* reaction Mo(C6H6)2* + O* → Mo(cyclo[CCHCHCHCHCH])(C6H6)* + OH* on Mo(110) precovered with 4.6 O per nm², slab cell with a surface area of 1.75 nm²: r²SCAN+rVV10//rev-vdW-DF2 (remark: the same calculation in rev-vdW-DF2 missed its lab check on clean surfaces' barriers; the clean surface's cell may differ in width) ΔE$_{TS}$ relative to the clean surface (gas-phase reference for both) 0.52 eV
* the reaction CH3CH2OH* → CH2CH2OH* + H* on Ru(0001) precovered with 1.3 PhEt per nm², 1.59 nm² cell, PhEt: ethylbenzene: RPBE//rev-vdW-DF2 (remark: the clean surface's cell may differ in width) ΔE$_{TS}$ relative to the clean surface (gas-phase reference for both) 0.70 eV